First-principles data

Within r2SCAN, CaAgCuSi2(100) surface [I-4m2] (slab thickness = 8.2 Å) is found to have a specific surface energy of 1.17 J/m².

Within HSE06, Sr substituting for Cs in CsCl2 [I4/mmm] (1 in 10) is found to have a unit cell dimension a of 4.715 Å, a lattice constant c of 22.23 Å and a change in average atomic volume of -3.955 %.

RbKCdO2 [I4mm] was studied in PBEsol, where its lowest zone-center optical phonon frequency (negative if imaginary) equals 64.76 cm^-1, its ε_∞ (isotropic average) equals 3.251 and its polarization-averaged long-wavelength refractive index equals 1.803.

Within r2SCAN, La3In3Sc2O12 [R3] is found to have a formation energy referenced to the R-3 phases of In3ScO6 and La3ScO6 of 49.37 meV/atom.